Simulation summary

* alpha-alumina (R3̄c, no. 167), chlorine-on-oxygen substitution complexed with a hydrogen interstitial defect, charge +2, atom: O with 1 H at 0.99 Å and 3 Al at 1.86 to 2.10 Å, 1.0 Å from the defect: HSE06 ΔSCF on r2SCAN geometries (remark: such values missed their lab check) ΔBE(O 1s) vs. defect-free bulk 2.28 eV
* amorphous Al2O3 on amorphous InGa3Zn2O8, O atom (bonded to 3 Al at 1.77 to 1.87 Å; 2.4 Å from the defect's centre; 5.3 Å into the amorphous Al2O3 from the interface) at an O vacancy (charge 0; 5.2 Å into the amorphous Al2O3 from the interface) in a stack: r2SCAN ΔSCF on HSE06 geometries (remark: atoms' shifts narrowly missed their lab check; one small model of the interface; includes this model's interface dipole) O 1s CLS vs. mean BE inside defect-free a-InGa₃Zn₂O₈ 0.12 eV
* HfSiO₄ (hafnium silicate) (I4₁/amd, no. 141), nitrogen-on-oxygen substitution complexed with an oxygen vacancy, charge -1, atom: O with 1 Si at 1.64 Å and 2 Hf at 2.08 to 2.29 Å, 2.5 Å from the defect: r2SCAN ΔSCF (remark: such values missed their lab check) ΔBE(O 1s) vs. defect-free bulk -0.68 eV, O 1s BE shift due to initial-state effects, relative to the perfect lattice -0.53 eV, ΔE_B(O 1s) due to final-state effects (vs. the pristine host) -0.15 eV
* amorphous In-Ga-Zn oxide (In:Ga:Zn = 10:1:1), O atom (neighbours Zn at 1.94 Å (which has 4 O), In at 2.05 Å (5 O), In at 2.12 Å (6 O); 3.88 Å from the defect) at an O vacancy holding one H (charge -1; as H on metal; the missing O was bonded to 4 In; nearest metals In at 2.2 Å, In at 2.2 Å, In at 2.2 Å, In at 2.3 Å and In at 3.6 Å): HSE06 ΔSCF on r2SCAN geometries (remark: not checked against measurements; a learned potential made the glass; it may ionize in a larger cell; metals trap two of the electrons, and in HSE06 such forms are almost never as stable as charge +1; without the cell's charged background, about 0.2 eV higher per unit of positive charge) O 1s XPS binding energy shift vs. the mean over O atoms in the defect-free film -0.80 eV